DFT results

ZrAuSiAs (No. 129) was studied in DFT-LDA (remark: doubtful: it includes the strain energy of another functional's geometry), where its E_f equals -0.56 eV/atom.
Within vdW-DF-C09, ScCu2AlO4 (No. 10) is found to have an E_f of -2.35 eV/atom.